First-principles data

* missing oxygen atom near the interface of o-Hf$_{0.5}$Zr$_{0.5}$O$_{2}$(100) on a-SiO$_{2}$, interface 2 + 0.4 Å into o-Hf$_{0.5}$Zr$_{0.5}$O$_{2}$, 1 hafnium + 1 zirconium neighbours: HISS (remark: one site in one model; the same calculation in HSE06 missed its lab check) ε(+2/0) − E$_{VBM}$ (orthorhombic Hf$_{0.5}$Zr$_{0.5}$O$_{2}$) 5.24 eV